Calculated properties

| formula | symmetry | case | method | result |
|---|---|---|---|---|
| orthorhombic PtNi5 | #47 | - | PBEsol | calculated Eg 0.0 eV |
| monoclinic Ir4GeSi3 | #6 | - | PBE | density ρ 12.97 g/cm^3; mean NN distance 2.441 Å; unit cell dimension a 5.585 Å; cell parameter along the b axis 3.361 Å; length of lattice vector c 6.315 Å; ∠(a, c) of the conventional cell 90.09 ° |
| Ti3SiO8 | P2/m | -1.2% biaxial strain in the (001) plane | PET-OMat-S (machine-learned potential) | strain energy Es 3.145 meV per atom; average in-plane stress (tensile positive) -4.339 GPa |
| rhombohedral Mg2Zn3O5 | #166 | under 3 GPa pressure | LDA | atomic volume 9 A^3/atom |
| trigonal InGa3Se3S | #156 | -1.2% equibiaxial strain in (0001) | HSE06@PBE | calculated Eg 1.8 eV |
| tetragonal LaYGa2O6 | #123 | under 3 GPa pressure | PBEsol | atomic volume 11 A^3/atom |
| rhombohedral CsLiTaNbO6 | #160 | - | PBE | me* 1.05 m_e |
| monoclinic InGaAlAs3 | #8 | - | PET-OMAD-S+D3(BJ) (machine-learned potential) | Debye temperature ΘD from the average sound velocity 284.4 K |